Formula, Symmetry, Case, Theory, Remark, Result
monoclinic Mg3CdH2F6, C2/m, -, PBEsol, -, ρ 3.457 g/cm3; average nearest-neighbour interatomic distance 1.924 Å; lattice constant a 6.827 Å; unit cell dimension b 6.930 Å; c-axis length 6.135 Å; angle between the a and c axes of the conventional cell 94.24 °
hexagonal LuNbSe4, P-6m2, "Mo-on-Nb substitution (Mo(Nb)), -1% (0001) epitaxial strain, dopant fraction 1/4", PBE, doubtful: it includes the strain energy of another functional's geometry, substitution energy 0.76 eV
trigonal In2GaAlSb4, P3m1, "neutral In vacancy (V(In)) (site 2 of 2), supercell size: 32 atoms", PBE+D4, doubtful: the cell isn't fully relaxed, density of states within about 0.4 eV of the Fermi energy 0.270 states/eV per atom
copper, -, "thin film exposing the (110) face, thickness ≈ 9 Å, Pd substituted for the outermost Cu", PBEsol, -, work function Φ 4.89 eV
LaAgCoGe2, I-4m2, "(100) surface, 4.2 Å film", PBEsol, -, net magnetization 0.00 μ_B/atom
monoclinic CuAl6, C2/m, "(100)-oriented surface, 5.6 Å thick", PBE, doubtful: it includes the strain energy of another functional's geometry, surface energy per unit area 0.93 J m⁻²
monoclinic Si5C3Ge2, Cm, -, PBEsol, doubtful: it relaxed to a cell whose proportions differ from the given one's by over 8%, average volume per atom 13.6 A^3/atom
hexagonal diamond silicon, -, "(11-20)-oriented surface, 15.3-Å-thick slab passivated with hydrogen", PBE0@PBE, -, VBM depth below vacuum 5.19 eV
GeSi9, R3m, "neutral Si vacancy (site 1 of 9), 30-atom cell", LDA, -, calculated energy gap between occupied and unoccupied states 0.000 eV
triclinic AlIn3P2As2, P1, -, r2SCAN, -, ρ 4.735 g/cm3; average nearest-neighbour interatomic distance 2.476 Å; lattice constant a 7.209 Å; unit cell dimension b 8.333 Å; c-axis length 8.333 Å; mean nearest-neighbour (NN) distance of indium for a coordination number of 4 2.592 Å
tetragonal Sr2ZrTiO6, I4/m, -, LDA, -, lattice constant a 5.552 Å; c-axis length 8.016 Å; ρ 5.514 g/cm3; average nearest-neighbour interatomic distance 2.076 Å; shortest nearest-neighbor distance 1.940 Å
monoclinic ordered Sc0.8In0.2N, C2/m, "(100)-oriented surface, 9.2 Å thick", MACE-MPA-0 (machine-learned potential), -, surface energy per unit area 2.75 J m⁻²
tantalum disilicide, -, "thin film exposing the (0001) face, thickness ≈ 9 Å, Hf substituted for the outermost Ta", PBEsol, -, work function Φ 3.60 eV
trigonal ordered Ge0.25Si0.75, P3m1, "neutral Si vacancy (V(Si)) (site 2 of 9), 48-atom supercell, Si-rich conditions", PET-OMat-S (machine-learned potential), -, E_f 2.59 eV
hexagonal CoAl7, P-6m2, -, PBEsol, -, lattice constant a 2.814 Å; c-axis length 17.62 Å
trigonal InSc2N3, P3m1, -, HSE06, -, calculated VBM–CBM gap 2.89 eV
rock salt cerium monotelluride, -, -, PBEsol, -, calculated VBM–CBM gap 0.00 eV
rhombohedral antimony triselenide, -, "two-dimensional crystal, 2-layer slab", PET-MAD-S 1.6 (machine-learned potential), doubtful: it includes the strain energy of another functional's geometry, cleavage energy 0.03 J m⁻²
monoclinic NaLiNb2Br12, Pc, -, r2SCAN+rVV10, -, average volume per atom 28.8 A^3/atom
hexagonal In2Bi, P63/mmc, -, PW91, -, average volume per atom 30.4 A^3/atom
HfNbO4, I41/amd, -, PBE, -, average volume per atom 10.7 A^3/atom
zircon-type lutetium orthovanadate, I41/amd, "(110)-oriented surface, 5.0 Å thick", PBE, -, surface energy per unit area 0.70 J m⁻²
beta-GaS, P63/mmc, "Cd substituting for Ga, under -2.25% of biaxial strain in the (0001) plane, 1 in 16", PBE+D3(BJ), -, substitution energy 1.78 eV
orthorhombic lanthanum nickel carbide, Amm2, "(010)-oriented surface, 9.1 Å thick", PBE, -, density of states within about 0.2 eV of the Fermi energy 0.478 states/eV per atom
hexagonal ordered GaSe0.5S0.5, P63mc, "two-dimensional crystal, layer count 1", r2SCAN+D3(BJ), -, calculated minimum direct band gap 2.883 eV
tetragonal ordered InP0.5As0.5, P-4m2, -, GW (G₀W₀@PBE), -, calculated VBM–CBM gap 0.58 eV
monoclinic SnGeS2Se2, Pm, "two-dimensional crystal, 2-layer slab", HSE06@PBE, doubtful, VBM depth below vacuum 6.61 eV
rhombohedral Au2InSnSb2, R3m, -, PBEsol, -, density of states within about 0.4 eV of the Fermi energy 0.415 states/eV per atom
germania, -, "thin film exposing the (0001) face, roughly 10 angstroms thick", HSE06, -, calculated minimum direct band gap 5.157 eV
Cd2AsP3, C2, "neutral As-on-Cd antisite, 24-atom cell, from the pure elements", r2SCAN, doubtful: it includes the strain energy of another functional's geometry, E_f 2.19 eV
rhombohedral titanium sesquioxide, R-3c, "(0001)-oriented surface, 9.2 Å thick", PET-OMat-S (machine-learned potential), -, surface energy per unit area 1.23 J m⁻²
niningerite (magnesium sulphide), -, -, SCAN, -, calculated minimum direct band gap 4.722 eV